DFT results

Ga<sub>Al</sub> in cubic Al<sub>2</sub>PtRu [Fm-3m, No. 225] (x_Ga = 12.5%) was studied in r2SCAN meta-GGA, where its a-axis lattice constant equals 6.015 Å, its average bond length at the dopant site (8 nearest neighbors) equals 2.610 Å and its relative change in volume per atom equals 0.433 %.
Within RPBE, cubic FeSi<sub>2</sub> [Fm-3m, No. 225] (remark: doubtful) is found to have a magnetization M of 0.11 μB per atom.
tetragonal PtNa<sub>2</sub>H<sub>4</sub> [I4/mmm, No. 139] was studied in r2SCAN meta-GGA, where its enthalpy of formation equals -0.45 eV atom⁻¹.
SnPbGe2 [P3m1] was studied in PET-OMAD-S (machine-learned potential), where its enthalpy of formation equals 0.16 eV atom⁻¹.
Within DFT (PBEsol), Mg substituting for Li (site 1 of 2) in β-Li3PO4 [Pmn21] (1 in 12) is found to have a M<sub>tot</sub> per cell of 0.969 μB and a maximum local spin moment of 0.097 μB.
trigonal TaNa<sub>3</sub>Sb<sub>2</sub>O<sub>9</sub> [P-3m1, No. 164] was studied in SevenNet-l3i5 (machine-learned potential) (remark: doubtful: the cell and its end members may not have kept one structure), where its NaTaO<sub>3</sub>–NaSbO<sub>3</sub> mixing energy (Pm-3m endmembers as reference) equals -26.69 meV/atom.
Within DFT (PBEsol), the (010) surface of ScGaN2 [Pmc21] (17.8 Å film) is found to have a mean nearest-neighbor separation of 1.976 Å, a height difference between the highest and lowest nuclei in the film of 15.61 Å and a minimum interatomic distance of 1.934 Å.
Within DFT (PBEsol), orthorhombic CoFe<sub>2</sub> [Fmmm, No. 69] is found to have a theoretical bandgap energy of 0.00 eV.